At the DFT-PBEsol level, Pb8SeS3Te4 (space group I4/mmm) shows a Γ-point frequency of the computational cell's topmost phonon branch of 164.7 cm^-1.
According to DFT-HSE06, a substitutional Si dopant in a sheet of C (1.85% Si) (remark: doubtful: the k-mesh, or the interpolation on it, may be too coarse) has a theoretical energy separation between the highest filled and lowest empty states of 0.190 eV.